r2SCAN+rVV10 run on one Cs atom on free-standing monolayer h-BN with a four-atom hole (one N and its three neighbours) whose 6 rim atoms each carry one H, at the transition state for passing through finished: distance from the sheet's mid-plane = 0.60 Å, Bader charge of Cs = 0.38 e, Hirshfeld moment of Cs = 0.46 μB, net spin moment = 1 μB, shortest Cs-H distance = 2.55 Å, shortest Cs-N distance = 2.89 Å
r2SCAN+rVV10 run on one Ta atom on free-standing pristine monolayer h-BN, at 4% biaxial tension, where it lands (remark: this method missed its lab check) finished: distance from the sheet's mid-plane = 1.86 Å
r2SCAN+rVV10 run on one Ti atom on free-standing monolayer 1T-ZrS2 with two S vacancies, one in each face and as close as they can be, at the transition state for passing through finished: distance from the sheet's mid-plane = 1.38 Å, Bader charge of Ti = 1.26 e, Hirshfeld moment of Ti = 1.03 μB, net spin moment = 0.0 μB
r2SCAN+rVV10 run on single F atom interacting with a perfect free-standing monolayer of 1H-MoS₂, landing-site geometry finished: distance from the sheet's mid-plane = 3.22 Å, Bader charge of F = -0.54 e, magnetic moment in the PAW sphere of F = 0.25 μB, shortest distance from the guest F to the sheet's S = 1.82 Å, largest displacement of an atom of the sheet = 0.03 Å, net spin moment = 1 μB